Simulation summary

Task: estimate the HSE06 result for Si-site Cr in 3C-silicon carbide (3C polytype, charge 0, spin 1, about Td symmetry, nucleus: C with 4 Si at 1.89 Å, 3.62 Å from the atom with the most spin, mean of 12 alike).
Answer: ¹³C hyperfine tensor eigenvalue with the smallest absolute value -0.23 MHz, ¹³C hyperfine tensor eigenvalue with the second-largest absolute value -0.31 MHz, ¹³C hyperfine principal value A_zz (largest in magnitude) 1.18 MHz and core spin-polarisation contribution to the ¹³C Fermi contact term 0.02 MHz